{"formula": "Ag₄TeSe₅", "sg": "I4/m", "xc": "DFT (PBEsol)", "near-Fermi-level density of states (DOS, window half-width ≈ 0.4 eV) [states/eV per atom]": 0.444}